Calculated properties

LiBiTeO6 (Imma, orthorhombic), +1.5% equibiaxial strain in (001), other strain components zero by r2SCAN → orientationally averaged effective hole mass (harmonic average) 3.169 m_e, E_strain 5.003 meV atom⁻¹, mean in-plane stress (negative in compression) 3.348 GPa
Sn2BiTaO6 (Pmm2, orthorhombic) by rev-vdW-DF2 (remark: doubtful) → orientationally averaged effective hole mass (harmonic average) 2.097 m_e
Ge4ScBi3Te10 (Pm, monoclinic) by PBEsol → orientationally averaged effective hole mass (harmonic average) 0.154 m_e
Al2BN3 (P3m1), at 8 GPa by vdW-DF-cx → orientationally averaged effective hole mass (harmonic average) 0.837 m_e
LiInTe2 (P3m1, trigonal) by LAK → orientationally averaged effective hole mass (harmonic average) 0.525 m_e
GeF2 (P212121, orthorhombic), +1% (100) biaxial strain by rev-vdW-DF2 → orientationally averaged effective hole mass (harmonic average) 2.442 m_e, E_strain 0.024 meV atom⁻¹, mean in-plane stress (negative in compression) 0.317 GPa
SrSnHfZrO6 (R3m, rhombohedral) by PBE (remark: doubtful) → orientationally averaged effective hole mass (harmonic average) 1.273 m_e
MoWSSe3 (P3m1), +3% uniaxial strain along [0001], other dimensions held by rev-vdW-DF2 → orientationally averaged effective hole mass (harmonic average) 1.029 m_e, E_strain 2.059 meV atom⁻¹, longitudinal stress in uniaxial tension (+) or compression (−) 1.153 GPa
YScAl2O6 (P-3m1, trigonal), cell parameters taken from YLuAl2O6 by mBJ → orientationally averaged effective hole mass (harmonic average) 1.425 m_e
Al2GaP2As (P3m1, trigonal), -1.5% (10-10) biaxial strain by LDA → orientationally averaged effective hole mass (harmonic average) 0.203 m_e
matlockite-type BaFI (P4/nmm) by r2SCAN (remark: doubtful) → orientationally averaged effective hole mass (harmonic average) 1.020 m_e
ZrSi2O6 (C222, orthorhombic), cell parameters taken from GeSi2O6 by r2SCAN → orientationally averaged effective hole mass (harmonic average) 2.280 m_e
Hf4Pt3NiGe4 (R3m), on the lattice of Ti4Pt3NiGe4 by r2SCAN → orientationally averaged effective hole mass (harmonic average) 0.452 m_e
ZrSiC2 (P63mc, hexagonal) by PBE → orientationally averaged effective hole mass (harmonic average) 0.764 m_e
Ti2Si3C5 (R3m, rhombohedral) by r2SCAN (remark: doubtful) → orientationally averaged effective hole mass (harmonic average) 1.627 m_e
SiGe (Imm2, orthorhombic), +1% equibiaxial strain in (010), other strain components zero by GFN1-xTB (tight binding) (remark: doubtful: the gap is so narrow that the bands may be inverted) → orientationally averaged effective hole mass (harmonic average) 0.179 m_e
Mg2Cd3ZnTe6 (C222, orthorhombic), -0.5% [100] uniaxial strain by r2SCAN → orientationally averaged effective hole mass (harmonic average) 0.311 m_e, E_strain 0.082 meV atom⁻¹, longitudinal stress in uniaxial tension (+) or compression (−) -0.131 GPa
In3Al3P4As2 (Cm), +0.8% biaxial strain in the (010) plane by PBEsol+D3 → orientationally averaged effective hole mass (harmonic average) 0.248 m_e
RbMgScN2 (P-4m2) by LDA → orientationally averaged effective hole mass (harmonic average) 1.526 m_e, G_VRH 19.63 GPa, Hill Young's modulus EH 52.59 GPa, elastic stiffness constant C11 131.9 GPa, elastic stiffness constant C12 61.61 GPa
SiP, 2D form, strained -1% along both in-plane axes by LAK → orientationally averaged effective hole mass (harmonic average) 1.766 m_e
Cs2HgTe2 (Pbam, orthorhombic), cell parameters taken from Cs2HgSe2 by PBE+D3(BJ) (remark: doubtful) → orientationally averaged effective hole mass (harmonic average) 1.309 m_e
Na2O (Pn-3m, cubic) by LDA (remark: doubtful) → orientationally averaged effective hole mass (harmonic average) 0.762 m_e
Zn5S2Se2Te (I-4m2) by r2SCAN (remark: doubtful) → orientationally averaged effective hole mass (harmonic average) 0.352 m_e
NaBiTi2O6 (I-42m, tetragonal) by r2SCAN (remark: doubtful) → orientationally averaged effective hole mass (harmonic average) 2.040 m_e
LuYAl2O6 (Fm-3m) by PBEsol → orientationally averaged effective hole mass (harmonic average) 0.730 m_e
Ba2SrSn3O9 (P4/mmm, tetragonal) by PBEsol (remark: doubtful) → orientationally averaged effective hole mass (harmonic average) 1.302 m_e
ScPb2SbO6 (P4/mmm, tetragonal), -2% [110] uniaxial strain by PBEsol → orientationally averaged effective hole mass (harmonic average) 0.526 m_e, E_strain 4.558 meV atom⁻¹, longitudinal stress in uniaxial tension (+) or compression (−) -5.385 GPa
CsNaGe2Br6 (Pm, monoclinic) by r2SCAN (remark: doubtful) → orientationally averaged effective hole mass (harmonic average) 1.976 m_e
cubic perovskite SrZrO3 by r2SCAN (remark: doubtful) → orientationally averaged effective hole mass (harmonic average) 1.280 m_e
Mo2S3Se (P3m1, trigonal) by LDA → orientationally averaged effective hole mass (harmonic average) 0.756 m_e
AlB3N4 (Imm2), at 4.5 GPa by GFN1-xTB (tight binding) (remark: doubtful) → orientationally averaged effective hole mass (harmonic average) 1.333 m_e
GeBr4 (P-43m, cubic) by r²SCAN+D3(BJ) → orientationally averaged effective hole mass (harmonic average) 2.500 m_e